Computed values

compound  symmetry  system  method  remark  highest optical phonon frequency at Γ [cm⁻¹]
TaW7  P4/mmm, no. 123  -  GFN1-xTB (tight binding)  without LO-TO splitting  250
PtPd2Al  P4/mmm, no. 123  -  PET-OMat-S (machine-learned potential)  without LO-TO splitting  226
MnCrF6  R-3, no. 148  -  PET-OMat-S (machine-learned potential)  without LO-TO splitting  532
CoFe8Pt3  P2/m, no. 10  -  DFT-PBEsol  without LO-TO splitting  287
C20H28Cl2O4  P21/c, no. 14  -  r²SCAN+D3(BJ)  without LO-TO splitting  3214
Ta2Nb4As3Bi3  Cm, no. 8  -  PET-OMAD-S (machine-learned potential)  without LO-TO splitting  260
Ag2MgC2O6  R-3  -  MACE-MPA-0 (machine-learned potential)  without LO-TO splitting  1356
Ba4Si2N4Br2ICl  P1  -  MACE-MPA-0 (machine-learned potential)  without LO-TO splitting  1142
CsNaTlPO4  I-4, no. 82  -  MACE-MPA-0 (machine-learned potential)  without LO-TO splitting  922
PbCu2GeO4  I222, no. 23  -  MACE-MPA-0 (machine-learned potential)  without LO-TO splitting  599
C16Cl8N2  P-1, no. 2  -  r²SCAN+D3(BJ)  without LO-TO splitting  2269
Rh4NiPt5  P3m1, no. 156  -  PET-OMat-S (machine-learned potential)  without LO-TO splitting  249
FeAl4  I4/m, no. 87  -  DFT-r2SCAN  without LO-TO splitting  417
Sr4In2P  I41/amd, no. 141  -  MACE-MPA-0 (machine-learned potential)  without LO-TO splitting  273
Ir2Co7Ni  P3m1, no. 156  -  PET-OMat-S (machine-learned potential)  without LO-TO splitting  287
Sr2Li2CoO2Se2  I4/mmm  -  SevenNet-l3i5 (machine-learned potential)  doubtful: it relaxed to a cell whose proportions differ from the given one's by over 8%; without LO-TO splitting  417
Pb3SnS2Se2  Pmm2, no. 25  -  PET-OMAD-S (machine-learned potential)  without LO-TO splitting  189
CoNi3Pd4  R3m  -  EAM (force field)  without LO-TO splitting  271
TiMnCoSn  F-43m, no. 216  -  DFT-HSE06  without LO-TO splitting  290
Al7P2N3Sb2  Cm, no. 8  -  PET-MAD-S 1.6 (machine-learned potential)  without LO-TO splitting  674
HfFe2  Fd-3m, no. 227  -  PET-OMat-S (machine-learned potential)  without LO-TO splitting  341
C5H5ClIAs  P21/m, no. 11  at a pressure of 1 GPa  rVV10  without LO-TO splitting  3110
In6P2AsSb3  P3m1, no. 156  -  SevenNet-l3i5 (machine-learned potential)  without LO-TO splitting  301
RuPtNiAl  F-43m, no. 216  -  DFT-HSE06  without LO-TO splitting  260
InF3  R-3c, no. 167  under biaxial strain of -1.5% in the (0001) plane  DFT-PBEsol  without LO-TO splitting  579
Li3ScAs2  P-3m1, no. 164  -  SevenNet-l3i5 (machine-learned potential)  without LO-TO splitting  410
LiHfRhSn  F-43m  -  DFT-r2SCAN  without LO-TO splitting  393
TiCu3  Pm-3m, no. 221  -  DFT-PBEsol  without LO-TO splitting  239
MgCdSeTe  R3m, no. 160  -  PET-MAD-S 1.6 (machine-learned potential)  without LO-TO splitting  259
CoC4N2H4F2  Cmmm, no. 65  -  rVV10  not the ground state; without LO-TO splitting  3183
Ta7Ge  Pm-3, no. 200  -  DFT-PBEsol  without LO-TO splitting  231
Nb2Ti3N5  P-6m2, no. 187  -  PET-OMat-S (machine-learned potential)  without LO-TO splitting  609